Simulation summary

orthorhombic Mg2CrMoO8 in Amm2, uniaxial ε_[100] = -2.25%, ε⊥ = 0 | HSE06 (remark: doubtful: the run may have ended in a false, metastable or unconverged electronic or spin state) | computed smallest direct gap 3.867 eV
trigonal TiSi2C2Sn in P3m1, at 4 GPa | MACE-MPA-0 (machine-learned potential) | volume 14 Å³/atom
monoclinic La2GeSiO7 in Cm | HSEsol | computed smallest direct gap 6.026 eV
tetragonal ordered InP0.5As0.5 in P-4m2, +2.25% shear, axes [001] and [100] | HSE06 (remark: doubtful: the step to a band edge, which was taken from another method's bands, may not hold here) | computed band gap 0.6 eV